crystal & theory & remark & substitutional Sn energy relative to the most stable Sn site there [eV] & excess energy of the Sn_Mo–V_Mo defect complex over the most favorable Sn state there [eV] & energy difference between the Sn interstitial or interstitialcy and the most stable state of Sn there [eV] \\
\hline
diffusive transport of tin along the Σ3[1-10](111) symmetric tilt GB in molybdenum (bcc) & PBEsol & the same calculation in r2SCAN missed its lab check & 0.00 & 0.90 & 1.09 \\